DFT results

Q: What does DFT-r2SCAN give for orthorhombic WMn₂AlB₄ (Pmmm)?
A: The density of states within about 0.2 eV of the Fermi level is 0.334 states/eV per atom, the spin polarisation near the Fermi level is -37.73 %, the shear modulus (Hill average) is 159.2 GPa, the Young's modulus (Hill average) is 388.8 GPa, the largest spin moment on one atom is 2.002 μB and the Poisson's ratio (Hill average) is 0.221.

Q: What does rev-vdW-DF2 give for tetragonal Pd₅SnTe₂ (I4/mmm) ((001) in-plane biaxial strain of +1%)?
A: The volume is 20.0 Å³/atom.